| Formula | Case | Theory | Remark | Quadrupole coupling C_Q of ¹¹⁵In [MHz] | Field-gradient asymmetry η |
|---|---|---|---|---|---|
| low-density a-InGaZnO4 (ρ = 5.24 g/cm³) | In atom (with a share of the trapped electrons; neighbours O at 2.10, 2.12, 2.16 and 2.27 Å; nearest metal In at 2.67 Å; 4.92 Å from the defect) at interstitial H (charge -1; as a hydroxyl; nearest metals Ga at 2.6 Å, In at 2.7 Å, In at 2.7 Å, In at 2.9 Å and Zn at 3.0 Å) | r2SCAN | such values missed their lab check, which had only other elements; a learned potential made the glass; metals trap two of the electrons, and in HSE06 such forms are almost never as stable as charge +1; includes a lasting rearrangement of the glass | -227 | 0.30 |